Within optB88-vdW//rev-vdW-DF2, the dissociation of adsorbed CH3NCH2 to adsorbed CH3NCH and H on Sc/Si-terminated ScSi(010) (unit cell with c < a < b) (remark: not checked against measurements) is found to have a reaction energy at infinite separation of the adsorbed species of 0.04 eV.
The etch step (*O)3SiF + HCl(g) + NH3(g) → (*O)2SiClF + *OH + NH3(g) (HCl breaking the Si-O back bond, with NH3 as the proton's relay) on OH-terminated SiO2(101) (α-cristobalite, single silanols, 4.9 OH nm⁻²) (in-plane cell area of 1.63 nm²) was studied in HSE06-D3(BJ)//r2SCAN+rVV10 with a ωB97M-V cluster correction (remark: not checked against measurements), where its ΣE(isolated products) − ΣE(isolated reactants) equals 0.72 eV.
Within r2SCAN+rVV10//rev-vdW-DF2, CH3C(O)2CHC(CH3)O* + O* → CH3C(O)2CHC(CH2)O* + OH* on Rh(100) (remark: not checked against measurements) is found to have a reaction energy at infinite separation of the adsorbed species of -0.61 eV.
Within r2SCAN+rVV10//rev-vdW-DF2, the elementary step CH2CCHC* → CHCCHC* + H* on the Al/Cu-terminated θ-CuAl2(101) surface (remark: not checked against measurements) is found to have a reaction energy at infinite separation of the adsorbed species of 0.60 eV.
The etch step *PH2 + *PH → *P + PH3(g) (PH3 forming from PH2 and a neighbouring PH; once the site has reacted with 3 HF) on InP(110) at zero adsorbate coverage (cell area 1.47 nm²) was studied in HSE06-D3(BJ)//r2SCAN+rVV10 (remark: not checked against measurements; the initial surface may have a lower form; the reference surface relaxed to a lower form), where its reaction energy to the separated products equals 2.20 eV and its energy of reaction to the adsorbed products, desorption energy not included equals 0.84 eV.
The ligand transfer F* + B(NMe2)3 → NMe2* + BF(NMe2)2, which hands NMe2 to a top Zn atom (originally bonded to 4 F and 1 O) on F-terminated wurtzite ZnO(10-10) with 11.9 F/nm² (cell area 1.34 nm²) was studied in rev-vdW-DF2//r2SCAN+rVV10 (remark: not checked against measurements; other bonds change too; the surface is metastable, as it has a lower form), where its reaction energy with products still adsorbed, relative to the separated reactants equals -0.86 eV.
Within RPBE//r2SCAN+rVV10, the etch step F(g) → F (on its neighbour Ge), with none of the surface's bonds parted (the first reaction of F• near the Ge-Ge back bond of (*Ge)(*Si)GeF2; once the site has reacted with 1 F2) on Si0.5Ge0.5(100)-(2×1), with one F on each dimer atom (near the site: one Ge atom starts bonded to Si at 2.37, Ge at 2.43, Ge at 2.44, Ge at 2.45 Å, 1.22 nm² cell) (remark: not checked against measurements; its electronic state is in doubt; one random arrangement of the alloy) is found to have a reaction energy from the separated reactants to the product of -2.61 eV.
Within r2SCAN+rVV10, the reaction S-S + NH3 → S-NH2 + H-S of one molecule with one S-S bond in GeS2 (amorphous) (one 2.06 Å bond taken as representative, with the attacked S bonded to 1 S and 1 Ge and the leaving S bonded to 1 S and 1 Ge at an angle of 94° to the bond) (remark: this method missed its lab check on reaction energies; a learned potential made the glass; includes a lasting rearrangement of the glass) is found to have an E(product) − E(empty glass) − E(free molecule) of 0.56 eV.
Within RPBE//rev-vdW-DF2, the transformation of surface-bound Hf(NH)Cl4 into surface-bound Hf(HCl)NCl3 on the hafnium/nitrogen-terminated (100) face of HfN (remark: this method puts whole depositions too far uphill) is found to have a reaction energy at infinite separation of the adsorbed species of 2.30 eV.
Within r2SCAN+rVV10//rev-vdW-DF2, CHCN* → CH* + CN* on Al-terminated NiAl(100) (remark: not checked against measurements) is found to have a reaction energy at infinite separation of the adsorbed species of 0.22 eV.
Within r2SCAN+rVV10//rev-vdW-DF2, the elementary step CH3C(CH3)C(CH3)CH3* → CH3C(CH2)C(CH3)CH3* + H* at the Al/Ru-terminated (110) surface of RuAl (remark: not checked against measurements; the slab's lower magnetic state isn't used) is found to have a reaction energy at infinite separation of the adsorbed species of -0.74 eV.
the dissociation of adsorbed N2H4 into 2 adsorbed NH2 on Mo(110) with 2.7 preadsorbed N(CH3)2 per nm² (A = 1.12 nm²) was studied in optB88-vdW//rev-vdW-DF2 (remark: not checked against measurements), where its reaction energy at infinite separation of the adsorbed species equals -3.02 eV.
the reaction Zr(CH3O)(MeCp)* → Zr(CH3O)* + (MeCp)* on Si-terminated ZrSi2(021) (axes c < a < b) was studied in RPBE//rev-vdW-DF2 (remark: this method puts whole depositions too far uphill), where its reaction energy at infinite separation of the adsorbed species equals 0.89 eV.
The reaction O-In(acac)2* + H2O → O-In(OH)(acac)* + Hacac (co-reactant's ligand exchange; following O-H* + In(acac)3 → O-In(acac)2* + Hacac; the grafted In is bonded to two O of the surface) on amorphous InGaZnO4 surface bearing 6.9 OH groups per nm² (surface supercell of 1.16 nm²) was studied in HSE06-D3(BJ)//r2SCAN+rVV10 (remark: not checked against measurements; one patch of a glass that a learned potential made), where its energy of the separated products relative to the separated reactants, at the best site found equals 0.38 eV.
Within rev-vdW-DF2, the decomposition of CH2CH* to C2H2* + H* on the Al/Rh termination of RhAl(110) in the presence of preadsorbed aluminum (15.8 atoms/nm²) (A = 1.01 nm²) (remark: not checked against measurements; the surface itself rearranges) is found to have a reaction energy at infinite separation of the adsorbed species of 0.24 eV.
The reaction SnCl4(g) → SnCl3* + Cl* (dissociative adsorption) at the two atoms of one dimer (bare Ge and bare Ge) on Ge(001)-(2×1) with all other surface sites capped by H (surface supercell of 2.56 nm²) was studied in rev-vdW-DF2//r2SCAN+rVV10 (remark: not checked against measurements), where its reaction energy relative to the separated reactants equals -2.33 eV.
Within rev-vdW-DF2, Zn(C2H5)2_ads + WF6_ads → Zn(C2H5)2F_ads + WF5_ads over W(110) (remark: this method puts whole depositions too far uphill; an adsorbed state has a lower form, perhaps behind a barrier; an adsorbate has partly split) is found to have a reaction energy at infinite separation of the adsorbed species of -1.78 eV.
Within rev-vdW-DF2, the reaction AlCpI2* → AlI2* + (Cp)* on Al-terminated Ni2Al3(10-11) (remark: this method puts whole depositions too far uphill; an adsorbate's ring lies on the surface, and has nearly left its metal) is found to have a reaction energy at infinite separation of the adsorbed species of -0.25 eV.
the elementary step cyclo[CH(SiI3)CHCHCHCH]_ads → Cp_ads + SiI3_ads at the silicon-terminated Mo5Si3(110) surface was studied in r2SCAN+rVV10//rev-vdW-DF2 (remark: not checked against measurements), where its reaction energy at infinite separation of the adsorbed species equals -0.42 eV.
Within rev-vdW-DF2, Zr(CH3CH(CH2)CH3)F3(ads) → ZrF3(ads) + CH3CH(CH2)CH3(ads) on D0₂₃ ZrAl3(110) (Al-terminated) (remark: this method puts whole depositions too far uphill) is found to have a reaction energy at infinite separation of the adsorbed species of 0.52 eV.
The etch step (*N)2SiF2 + HF(g) → (*N)SiF3 + *NH (HF breaking the Si-N back bond, with a neighbouring group of the surface as the proton's relay; once the site has reacted with 1 HF) on β-Si3N4(10-10) with 4.5 NH2 and 4.5 NH per nm² (1.32 nm² cell) was studied in rev-vdW-DF2//r2SCAN+rVV10 (remark: not checked against measurements; other bonds change too), where its reaction energy from separated reactants to product at the most favorable site found equals -1.06 eV.
Within r2SCAN on r2SCAN+rVV10 geometries, the reaction Ge-Se + NH3 → Ge-NH2 + H-Se of one molecule with one Ge-Se bond in GeSe (amorphous) (lowest located in a site search for this bond type) (remark: the same calculation in r2SCAN+rVV10 missed its lab check on reaction energies; a learned potential made the glass) is found to have an E(product) − E(empty glass) − E(free molecule) of 0.68 eV.
Within HSE06-D3(BJ)//r2SCAN+rVV10, the reaction O-H* + O-SiH2(NHtBu)* → (O)2SiH2* + tBuNH2 (later ligand exchange; following O-H* + SiH2(NHtBu)2 → O-SiH2(NHtBu)* + tBuNH2; the grafted Si is bonded to one O of the surface) on hydroxyl-covered α-Al2O3(0001) surface bearing 15.3 bridging OH groups nm⁻² (surface supercell of 1.37 nm²) (remark: not checked against measurements) is found to have a reaction energy to the separated products at the best site found of 0.48 eV.
Within r2SCAN+rVV10, the reaction C=C + HBr → C(Br)-CH of one molecule with one C=C bond in amorphous C96H54 (a-C:H, [H] = 36 at.%) (at one 1.34 Å bond picked as typical, with the attacked C bonded to 1 H and 2 C, and the double bond's other C to 3 C at angles of 114° and 123° to the bond) (remark: this method missed its lab check on reaction energies; the glass is a bond-switching model) is found to have an E(product) − E(empty glass) − E(free molecule) of 1.33 eV.